DFT results

| Compound | System | Method | Remark | Net spin on all the Al atoms [electrons] | Net spin on all the Ga atoms [electrons] | Net spin on all the O atoms [electrons] |
|---|---|---|---|---|---|---|
| sapphire (alumina) | Ga substitutional on Al, -1 charge state, S = 1/2, symmetry close to C3 | HSE06 | this charge is never the stable one | 0.03 | 0.44 | 0.53 |